According to r2SCAN meta-GGA, Ag3AuS2 [C2/c] has an a of 8.938 angstrom, a unit-cell edge length b of 12.80 angstrom and a length of lattice vector c of 4.943 angstrom. At the mBEEF level, the (1 0 0) face of Fe2ZnAl [I-4m2] (t_film = 7.2 Å) (remark: doubtful: it includes the strain energy of another functional's geometry) shows a surface formation energy of 1.9 J/m². At the r2SCAN meta-GGA level, the (1 0 0) face of BaAuIn2Si [I4mm] (t_film = 6.9 Å) shows a density of states N(E) averaged over approximately EF ± 0.2 eV of 0.427 states/eV per atom. At the SOGGA level, Ta2PtPd4 [C2/m] shows a density of states N(E) averaged over approximately EF ± 0.2 eV of 0.506 states/eV per atom. At the DFT (PBEsol) level, Ga_Al (next to 3 Ag and 9 Al) in AgAl [R-3m] (1 out of 16) shows a density of states N(E) averaged over approximately EF ± 0.4 eV of 0.279 states/eV per atom. According to HISS+SOC, the (0 0 1) face of BiGaO3 [P21/c] (t_film = 7.5 Å) has a theoretical lowest direct band-gap energy E_dir of 4.564 eV. At the r2SCAN meta-GGA level, Ba2Sr3Ca [Amm2] shows a B0 of 10 GPa. According to DFT (PBEsol), the (1 1 0) face of FeCo4Al3 [P4/mmm] (t_film = 6.0 Å) has a total magnetic moment per atom of 0.6 μ_B/atom.